First-principles data

PBEsol on HSE06 geometries predicts that a pair made of F on the O site and Sc on the Hf site in monoclinic hafnium(IV) oxide in P21/c (charge -1, spin 1/2, on the O site with 3 Hf at a mean 2.08 Å, about C1 symmetry, nucleus: Hf with 6 O at 2.07 to 2.28 Å and 1 F at 2.19 Å, with the most spin) has a ∫(ρ↑ − ρ↓) dV over the atom's Voronoi cell of 0.218 electrons.